Computed values

formula  space group  case  method  remark  result
Ta2C  P-3m1  Ni migration by the interstitial mechanism  DFT (r2SCAN)  -  Bader charge of Ni in the lowest-energy configuration -1.58 e; Ni magnetic moment in the lowest-energy configuration 0.0 μB; ground-state relaxation volume 14.0 Å3; shortest Ni–Ta interatomic distance in the most stable configuration 2.26 Å; shortest Ni–C interatomic distance in the most stable configuration 2.51 Å
bare (010) surface of NiSi (space group Pnma, b < a and b < c)  -  surface Ni atom (bonded to 4 Si, and to P of the adsorbate; 0.2 Å above the adsorbate-free surface's top heavy atom) beside intact adsorbed PH3, θ = 0.89 nm⁻²  r2SCAN on r2SCAN+rVV10 geometries  the thin slab distorts; the surface is metastable, as it has a lower form; at best metastable, as a reacted form is lower  ground-state Bader charge of Ni -0.42 e; final-state Bader charge of Ni, including the core-hole charge -0.06 e
pristine NiAl (110) facet  -  surface Ni atom (bonded to 6 Al and 4 Ni, and to Si of the adsorbate; 0.1 Å below the adsorbate-free surface's top heavy atom) beside reacted SiH(NMe2)3 (split into C6H18N3Si (on Al and Ni) and H (on Ni)), θ = 1.08 nm⁻²  r2SCAN on r2SCAN+rVV10 geometries  other products may be lower  ground-state Bader charge of Ni -1.96 e; final-state Bader charge of Ni, including the core-hole charge -1.16 e
tantalum disilicide  P6<sub>2</sub>22  vacancy-mediated nickel diffusion, Ta-site substitutional–vacancy pair, vacancy also on the Ta site  DFT (r2SCAN)  -  Bader charge of Ni in the lowest-energy configuration -0.21 e; Ni magnetic moment in the lowest-energy configuration 0.0 μB; ground-state relaxation volume -7.4 Å3; shortest Ni–Si interatomic distance in the most stable configuration 2.39 Å; shortest Ni–Ta interatomic distance in the most stable configuration 2.91 Å
molybdenum  Im-3m  nickel substitutional  DFT (r2SCAN)  -  Bader charge on Ni -0.45 e; local magnetic moment on Ni 0.0 μB; Ω<sub>rel</sub> -4.3 Å3; d<sub>min</sub>(Ni-Mo) 2.73 Å
gold  Fm-3m  nickel on a gold site at a coherent twin boundary (CTB) on (111)  DFT (r2SCAN)  -  Bader charge of Ni at the site nearest the fault plane 0.39 e; shortest interatomic distance from Ni at the site adjacent to the fault plane (closest site) 2.852 Å; Bader charge on Ni in the bulk-like region far from the fault 0.39 e; Ni nearest-neighbour distance far from the fault plane 2.842 Å; relaxation volume far from the fault -6.4 Å3